r2SCAN+rVV10 predicts that the reaction Ru(tmm)(CO)3 → Ru(tmm)(CO)2* + CO (Ru(tmm)(CO)3 = tricarbonyl(trimethylenemethane)ruthenium) at a full inhibitor layer of aniline (bound by aniline → aniline*; 3.3 per nm²), less one molecule per cell, on amorphous HfO2 with 6.7 F per nm² (1.19 nm² cell) (remark: one patch of a glass that a learned potential made; the slab has a lower form) has a q_B(reacting F, TS) from Bader charge analysis of -0.77 e, a q_B(reacting Ru, TS) from Bader charge analysis of 0.88 e and a q_B(reacting C, TS) from Bader charge analysis of 1.15 e.